Computed values

Task: estimate the r2SCAN+rVV10 result for an unsupported (101) nanosheet comprising 8 cationic layers of orthorhombic Pca21-HfO2 (polar axis along c, under +3% biaxial strain, clean surfaces) (remark: not checked against measurements; includes the effect of the field from its faces' net charge; it may have no barrier to the lower form; only metastable).
Answer: half the slab's total excess 2D stress along the 5.17 Å lattice vector (tensile positive) -6.15 N/m, excess stress per surface transverse to the 5.17 Å cell edge (positive values tensile) -2.77 N/m and absolute in-plane excess shear stress per surface parallel to the 5.17 Å cell edge 0.31 N/m